Computed values

| compound | space group | functional | E_mix (ref. SnPb5SeTe5 and SnPb5SeS5, both Pm) [meV atom⁻¹] |
|---|---|---|---|
| SnPb5SeTe3S2 | Pm, no. 6 | DFT-PBEsol | 48.12 |